Computed values

CH2-bridged OSG (SiCOH) with CH2 at 25% of the bridging sites (modeled as Si32C16O48H32), one triplet O2 molecule | transition-state theory on r2SCAN+rVV10 (remark: not checked against measurements; the glass is a bond-switching model; the search can miss sites where the gas takes an electron or reacts; uncertain by an order of magnitude or more; a real film may be far more permeable) | log₁₀[P/(mol m⁻¹ s⁻¹ Pa⁻¹)] for the dilute gas at 25 °C, 5-cell median: -21.6 | log₁₀[P/(mol m⁻¹ s⁻¹ Pa⁻¹)] for the dilute gas at 200 °C, 5-cell median: -19.0 | log₁₀[P/(mol m⁻¹ s⁻¹ Pa⁻¹)] for the dilute gas at 400 °C, 5-cell median: -17.6
Si30C10O55H30 model of organosilicate glass (SiCOH) with a methyl-to-silicon ratio of 1:3, one Kr atom, at the bottleneck in one periodic cell, closest contact 2.66 Å between Kr of the gas and H of the glass, opening centred 1.07 Å from the nearest atom of the undisturbed structure | transition-state theory on r2SCAN+rVV10 (remark: not checked against measurements; the glass is a bond-switching model; uncertain by an order of magnitude or more; a real film may be far more permeable) | decimal logarithm of the permeability P (mol m⁻¹ s⁻¹ Pa⁻¹) of that simulation cell in the dilute-gas limit at 25 °C: -22.7 | decimal logarithm of the permeability P (mol m⁻¹ s⁻¹ Pa⁻¹) of that simulation cell in the dilute-gas limit at 200 °C: -19.4 | decimal logarithm of the permeability P (mol m⁻¹ s⁻¹ Pa⁻¹) of that simulation cell in the dilute-gas limit at 400 °C: -17.8
carbon-doped oxide (SiCOH) with two CH3 for every three Si (amorphous Si27C18O45H54 model), one CO molecule, at the bottleneck in one periodic cell, closest contact 2.48 Å between C of the gas and H of the glass, opening centred 1.91 Å from the nearest atom of the undisturbed structure | transition-state theory on r2SCAN+rVV10 (remark: not checked against measurements; the glass is a bond-switching model; the top is approximate, as no saddle converged; uncertain by an order of magnitude or more; a real film may be far more permeable) | decimal logarithm of the permeability P (mol m⁻¹ s⁻¹ Pa⁻¹) of that simulation cell in the dilute-gas limit at 25 °C: -14.0 | decimal logarithm of the permeability P (mol m⁻¹ s⁻¹ Pa⁻¹) of that simulation cell in the dilute-gas limit at 200 °C: -14.0 | decimal logarithm of the permeability P (mol m⁻¹ s⁻¹ Pa⁻¹) of that simulation cell in the dilute-gas limit at 400 °C: -13.9
a-SiCN:H (39 at.% H, Si36N22C28H54), one CO2 molecule | transition-state theory on rev-vdW-DF2 on r2SCAN+rVV10 geometries (remark: not checked against measurements; the glass is a bond-switching model; for the intact gas, which may also react with the glass; uncertain by an order of magnitude or more; a real film may be far more permeable; in some cells the top is approximate, as no saddle converged) | log₁₀[P/(mol m⁻¹ s⁻¹ Pa⁻¹)] for the dilute gas at 200 °C, 5-cell median: -19.3 | log₁₀[P/(mol m⁻¹ s⁻¹ Pa⁻¹)] for the dilute gas at 400 °C, 5-cell median: -18.1